Calculated properties

## HfGeTe (space group P4/nmm)
r²SCAN+D4 results
plasmonic quality −ε1/ε2 at 633 nm: 0.00
reflectance at 633 nm: 43 %
share of sunlight that a flat surface absorbs: 51 %
transmittance of daylight through a film 10 nm thick: 27 %

## Sr2Pt intermetallic (space group Pnma)
r2SCAN meta-GGA results
density: 6.57 g/cm³
energy above competing phases: 39 meV/atom
cohesive energy: 3.76 eV/atom
states at Fermi level: 0.25 per eV per atom

## AuGeAs (space group Cc)
HSE06 hybrid DFT results
calculated least direct gap: 0.54 eV

## NaBaPt2P2 (space group P-6m2)
DFT (PBEsol) results
density: 7.90 g/cm³
states at Fermi level: 0.78 per eV per atom

## LiMgGa intermetallic (space group P3m1), wavelength: 300, thickness: 10
PBEsol, for the best-conducting or the mean polarisation results
energy of the lowest plasmon for the best-conducting or the mean polarisation: 12.05 eV

## Sc3CuC4 (scandium copper carbide) (space group Immm)
r2SCAN meta-GGA results
volume: 11.5 Å³/atom

## BaSrBe4N4 (barium strontium beryllium nitride) (space group I422)
HSE06 hybrid DFT results
calculated band gap: 2.62 eV

## Ti2TaB4 (titanium tantalum boride) (space group Pmm2)
DFT (PBEsol) results
phonon-limited resistivity at 300 K: 9.6 μΩ cm